DFT results

clean (111) surface of copper, reaction Ru(EtCp)2 → C14H17Ru* + H* (by C-H scission; Ru(EtCp)2 = bis(ethylcyclopentadienyl)ruthenium) at a full inhibitor layer of octylphosphonic acid (bound by OctPO3H2 → PC8H18O3* + ½ H2; 5.4 per nm²), less one molecule per cell,, 1.48 nm² supercell, gas pressure 10 Pa by transition-state theory on r2SCAN+rVV10 (remark: not checked against measurements; from a constrained structure, not a true saddle; the final products' energy is unknown; the inhibitors move aside, over an unknown barrier; the reference layer relaxed to a lower form; with estimated vibrations) → log10 of the net rate per site in s⁻¹, ignoring competing reactions (150 °C) -35.6, log10 of the net rate per site in s⁻¹, ignoring competing reactions (250 °C) -28.9, log10 of the net rate per site in s⁻¹, ignoring competing reactions (350 °C) -24.3
a-HfO2 (6.7 OH/nm²), reaction O-H* + HfCl4 → O-HfCl3* + HCl at a full inhibitor layer of 1,2-ethanedithiol (bound by ethanedithiol + OH* → C2H5S2* + H2O; 3.3 per nm²), less one molecule per cell,, 1.19 nm² of surface per supercell by optB88-vdW//r2SCAN+rVV10 (remark: not checked against measurements; one patch of a glass that a learned potential made) → reaction energy (from the separated reactants to the separated products) -0.65 eV